Calculated properties

Sc2Mg3Cu4 [P-3m1]
functional: r²SCAN
mean interband ε2 from 800 to 2500 nm: 33